- wurtzite Al0.67Sc0.33N with As on 2.08% of the anion sites, stress-free, one quasi-random Al32Sc16N47As cell: HSE06 (remark: the same calculation in r2SCAN+rVV10 missed its lab check) εxx^∞ (x ⊥ c) 4.86, high-frequency relative permittivity ε∞ along c 5.12
- wurtzite-type Al0.75Sc0.25N doped with magnesium on 2.08% of the cation sites and oxygen on 2.08% of the anion sites, stress-free, one quasi-random Al35Sc12MgN47O cell: LDA (remark: the same calculation in r2SCAN+rVV10 missed its lab check) εxx^∞ (x ⊥ c) 5.12, high-frequency relative permittivity ε∞ along c 5.36
- B-doped wurtzite Al0.67Sc0.33N with B on 16.7% of cation sites, stress-free, one quasi-random Al24Sc16B8N48 cell: LDA (remark: the same calculation in r2SCAN+rVV10 missed its lab check) εxx^∞ (x ⊥ c) 5.79, high-frequency relative permittivity ε∞ along c 5.93
- Sc-doped wurtzite AlN with Sc on 16.7% of cation sites, (0001) film at 0% biaxial strain, one quasi-random Al40Sc8N48 cell: LDA (remark: the same calculation in r2SCAN+rVV10 missed its lab check) εxx^∞ (x ⊥ c) 4.91, high-frequency relative permittivity ε∞ along c 5.17
- wurtzite GaN with La on 4.17% of the cation sites, stress-free, one quasi-random Ga46La2N48 cell: r²SCAN+rVV10 (remark: this method missed its lab check) εxx^∞ (x ⊥ c) 5.61, high-frequency relative permittivity ε∞ along c 5.75
- wurtzite ZnO with Li on 25% of the cation sites and In on 25% of the cation sites, stress-free, one quasi-random Zn24Li12In12O48 cell: PBEsol (remark: the same calculation in r2SCAN+rVV10 missed its lab check; the gap is narrow, which makes responses unsure) εxx^∞ (x ⊥ c) 5.07, high-frequency relative permittivity ε∞ along c 5.26
- wurtzite AlN with 16.7% Ga and 16.7% Lu on the cation sublattice, stress-free, one quasi-random Al32Ga8Lu8N48 cell: r2SCAN (remark: the same calculation in r2SCAN+rVV10 missed its lab check) εxx^∞ (x ⊥ c) 4.81, high-frequency relative permittivity ε∞ along c 4.96
- wurtzite AlN with 16.7% Mg and 16.7% Si on the cation sublattice, (0001) film at +3% biaxial strain, one quasi-random Al32Mg8Si8N48 cell: r²SCAN+rVV10 (remark: this method missed its lab check) εxx^∞ (x ⊥ c) 4.33, high-frequency relative permittivity ε∞ along c 4.45
- wurtzite AlN with 8.33% Ca and 8.33% Zr on the cation sublattice, stress-free, one quasi-random Al40Ca4Zr4N48 cell: PBEsol (remark: the same calculation in r2SCAN+rVV10 missed its lab check) εxx^∞ (x ⊥ c) 5.11, high-frequency relative permittivity ε∞ along c 5.38
- Gd-doped wurtzite AlN with Gd on 16.7% of cation sites, (0001) film at -3% biaxial strain, one quasi-random Al40Gd8N48 cell: LDA (remark: the same calculation in r2SCAN+rVV10 missed its lab check) εxx^∞ (x ⊥ c) 5.22, high-frequency relative permittivity ε∞ along c 5.40
- wurtzite GaN with Zr on 12.5% of the cation sites and compensating vacancies on 4.17% of the cation sites, stress-free, one quasi-random Ga40Zr6N48 cell: HSE06 (remark: the same calculation in r2SCAN+rVV10 missed its lab check) εxx^∞ (x ⊥ c) 5.35, high-frequency relative permittivity ε∞ along c 5.46
- wurtzite Al0.67Sc0.33N with 4.17% Mg and 4.17% Si on the cation sublattice, stress-free, one quasi-random Al28Sc16Si2Mg2N48 cell: r2SCAN (remark: the same calculation in r2SCAN+rVV10 missed its lab check) εxx^∞ (x ⊥ c) 4.95, high-frequency relative permittivity ε∞ along c 5.19
- wurtzite Al0.67Sc0.33N with Zn on 8.33% of the cation sites and Ti on 8.33% of the cation sites, stress-free, one quasi-random Al24Sc16Ti4Zn4N48 cell: r²SCAN+rVV10 (remark: this method missed its lab check) εxx^∞ (x ⊥ c) 5.49, high-frequency relative permittivity ε∞ along c 5.88
- wurtzite-type Al0.75Sc0.25N containing 4.17 at.% substitutional phosphorus on an anion basis, stress-free, one quasi-random Al36Sc12P2N46 cell: r²SCAN+rVV10 (remark: this method missed its lab check) εxx^∞ (x ⊥ c) 5.03, high-frequency relative permittivity ε∞ along c 5.29
- wurtzite-type Al0.67Sc0.33N doped with titanium on 8.33% of the cation sites and carbon on 8.33% of the anion sites, stress-free, one quasi-random Al28Sc16Ti4C4N44 cell: LDA (remark: the same calculation in r2SCAN+rVV10 missed its lab check) εxx^∞ (x ⊥ c) 6.08, high-frequency relative permittivity ε∞ along c 6.56
- wurtzite AlN with Zn on 4.17% of the cation sites and Ta on 2.08% of the cation sites, stress-free, one quasi-random Al45Zn2TaN48 cell: HSE06 (remark: the same calculation in r2SCAN+rVV10 missed its lab check) εxx^∞ (x ⊥ c) 4.26, high-frequency relative permittivity ε∞ along c 4.47
- Y-doped wurtzite GaN with Y on 16.7% of cation sites, (0001) film at -2% biaxial strain, one quasi-random Ga40Y8N48 cell: r2SCAN (remark: the same calculation in r2SCAN+rVV10 missed its lab check) εxx^∞ (x ⊥ c) 5.64, high-frequency relative permittivity ε∞ along c 5.86
- wurtzite GaN with 8.33% Mg and 8.33% Zr on the cation sublattice, (0001) film at 0% biaxial strain, one quasi-random Ga40Mg4Zr4N48 cell: PBEsol (remark: the same calculation in r2SCAN+rVV10 missed its lab check) εxx^∞ (x ⊥ c) 6.10, high-frequency relative permittivity ε∞ along c 6.31
- wurtzite GaN with Ca on 25% of the cation sites and Hf on 25% of the cation sites, stress-free, one quasi-random Ga24Ca12Hf12N48 cell: HSE06 (remark: the same calculation in r2SCAN+rVV10 missed its lab check) εxx^∞ (x ⊥ c) 5.34, high-frequency relative permittivity ε∞ along c 5.48
- wurtzite AlN with Zn on 8.33% of the cation sites and Si on 8.33% of the cation sites, (0001) film at -3% biaxial strain, one quasi-random Al40Zn4Si4N48 cell: LDA (remark: the same calculation in r2SCAN+rVV10 missed its lab check) εxx^∞ (x ⊥ c) 4.55, high-frequency relative permittivity ε∞ along c 4.88
- wurtzite AlN with 4.17% In and 4.17% Lu on the cation sublattice, stress-free, one quasi-random Al44In2Lu2N48 cell: PBEsol (remark: the same calculation in r2SCAN+rVV10 missed its lab check) εxx^∞ (x ⊥ c) 4.78, high-frequency relative permittivity ε∞ along c 5.01
- Ga-doped wurtzite Al0.67Sc0.33N with Ga on 16.7% of cation sites, stress-free, one quasi-random Al24Sc16Ga8N48 cell: PBEsol (remark: the same calculation in r2SCAN+rVV10 missed its lab check) εxx^∞ (x ⊥ c) 5.60, high-frequency relative permittivity ε∞ along c 5.90
- wurtzite AlN with In on 25% of the cation sites, stress-free, one quasi-random Al36In12N48 cell: PBEsol (remark: the same calculation in r2SCAN+rVV10 missed its lab check) εxx^∞ (x ⊥ c) 5.23, high-frequency relative permittivity ε∞ along c 5.48
- wurtzite GaN with Lu on 8.33% of the cation sites, (0001) film at 0% biaxial strain, one quasi-random Ga44Lu4N48 cell: r2SCAN (remark: the same calculation in r2SCAN+rVV10 missed its lab check) εxx^∞ (x ⊥ c) 5.51, high-frequency relative permittivity ε∞ along c 5.67